First-principles data

a single adatom of Cu on Co(0001) with one quarter of its top-layer sites taken by Ti was studied in RPBE (remark: the added element's arrangement is assumed), where its nearest-neighbour distance to Co at the saddle point for the most facile hop equals 2.28 Å, its perpendicular height at the transition state for the most favourable hop, referenced to the clean surface's highest atom equals 1.82 Å, its net Bader charge at the saddle point of the lowest-energy hopping path equals -0.13 e and its size of the adatom's Hirshfeld spin moment at the activated state of the easiest hop equals 0.00 μB.